Simulation summary

Formula, Symmetry, Case, Functional, Remark, Result
Tl3FeCl5, Fmmm, -, DFT-LDA, -, largest spin moment on one atom 3.329 μB
HfVF6, Fm-3m, "Ti substituting for V, 1 in 4", r²SCAN, -, lattice constant a 8.141 Å; mean distance from the doped site to its 6 nearest neighbours 2.071 Å; change in volume per atom 0.619 %
Ni10HgAu, C2/m, -, r²SCAN, doubtful, bulk modulus 183 GPa
chalcopyrite AgInTe2, -, "point defect Gd_Ag, 1 in 8", r²SCAN, doubtful, substitution energy -0.77 eV
TiTaW4 intermetallic, No. 65, "(100) surface, 8.9 Å film", TM, -, work function 4.79 eV
scandium rhodium phosphide Sc2Rh5P2, No. 123, "neutral point defect Rh_i, 36-atom cell, from the pure elements", GGA-PBEsol, -, defect formation energy 2.34 eV
At2Br, -, sheet, r²SCAN, -, calculated widest gap near the Fermi level 1.357 eV; calculated gap between filled and empty levels 1.357 eV
La2Ir3CuP4, C222, "Mn substituting for Ir (4-fold site), 1 in 9", r²SCAN, -, lattice constant a 6.000 Å; lattice constant b 6.028 Å; lattice constant c 9.518 Å; mean distance from the doped site to its 4 nearest neighbours 2.518 Å; change in volume per atom 0.794 %
HfZrGa2, C2, "neutral O interstitial, 32-atom cell, from the pure elements", MS0, doubtful: it includes the strain energy of another functional's geometry, defect formation energy -3.96 eV
Ga2Al2AsSb3, No. 8, -, r²SCAN, -, lattice constant a 7.413 Å; lattice constant b 4.280 Å; lattice constant c 28.00 Å
rubidium nickel oxide Rb3NiO2, No. 136, "(100) surface, 9.3 Å film", r²SCAN, -, mean distance to the nearest neighbour 2.192 Å; distance between the film's outermost nuclei 7.173 Å; shortest distance between two atoms 1.703 Å
calcium cobalt sulfide CaCoS2, No. 59, -, GGA-PBEsol, -, density of states within about 0.4 eV of the Fermi level 0.503 states/eV per atom
yttrium sulfide YS, -, "(001)-oriented film, about 11 Å thick, with Mn for the outermost Y", PBEsol+SOC, -, net moment 1.08 μB per atom
titanium vanadium germanide TiVGe, No. 139, "(001) surface, 13.8 Å film", optB88-vdW, doubtful: it includes the strain energy of another functional's geometry, surface energy 1.79 J/m²
vanadium molybdenum silicide V2MoSi, No. 40, "(110) surface, 5.8 Å film", HSE, -, density of states within about 0.2 eV of the Fermi level 0.672 states/eV per atom
La8Al2Sb2Se3S, No. 12, -, GGA-PBEsol, -, density of states within about 0.4 eV of the Fermi level 0.600 states/eV per atom; energy of mixing from La4AlSbSe2 and La4AlSbS2 in the P2/m structure 2.096 meV/atom